Ti2MoN3 (space group Immm)
functional: SevenNet-l3i5 (machine-learned potential)
G_VRH: 75.51 GPa
polycrystalline Young's modulus (Hill): 206.1 GPa

GaCu3Ni3Li (space group No. 38)
functional: MACE-MPA-0 (machine-learned potential)
G_VRH: 45.94 GPa
polycrystalline Young's modulus (Hill): 122.3 GPa
Hill-averaged Poisson ratio: 0.331
longitudinal acoustic velocity (polycrystalline average): 4.810 km s⁻¹
transverse sound velocity v_t of the polycrystalline aggregate: 2.419 km s⁻¹
Debye temperature derived from elastic moduli: 355.5 K

Sn3Ag2Au3Ni4 (space group No. 164)
functional: MACE-MPA-0 (machine-learned potential)
G_VRH: 16.88 GPa
polycrystalline Young's modulus (Hill): 48.20 GPa
C11: 177.7 GPa
C12: 105.4 GPa
C13: 89.64 GPa
C33: 116.8 GPa

cubic perovskite SnPbO3, under 5 GPa pressure
functional: PBEsol
G_VRH: 94.11 GPa
polycrystalline Young's modulus (Hill): 241.8 GPa
C11: 336.6 GPa
C12: 112.2 GPa
C44: 83.67 GPa

HgCuNa (space group No. 187)
functional: SevenNet-0 (machine-learned potential)
G_VRH: 10.10 GPa
polycrystalline Young's modulus (Hill): 26.55 GPa
C11: 57.73 GPa
C12: 31.77 GPa
C13: 16.25 GPa
C33: 18.53 GPa

InGaAsSb (space group Pmm2)
functional: PET-OMAD-S (machine-learned potential)
G_VRH: 24.59 GPa
polycrystalline Young's modulus (Hill): 63.35 GPa
Hill-averaged Poisson ratio: 0.288
empirically predicted hardness H_V: 3.713 GPa
longitudinal acoustic velocity (polycrystalline average): 3.849 km s⁻¹
transverse sound velocity v_t of the polycrystalline aggregate: 2.099 km s⁻¹

NiPt2Fe6Mn (space group No. 99)
functional: PET-OMat-S (machine-learned potential)
G_VRH: 62.77 GPa
polycrystalline Young's modulus (Hill): 166.9 GPa
C11: 305.0 GPa
C12: 55.67 GPa
C13: 149.4 GPa
C33: 169.7 GPa

Ga3Al2P2Sb3 (space group R3m)
functional: PET-OMAD-S (machine-learned potential)
G_VRH: 30.02 GPa
polycrystalline Young's modulus (Hill): 77.17 GPa
C11: 104.4 GPa
C12: 40.52 GPa
C13: 33.31 GPa
C33: 116.9 GPa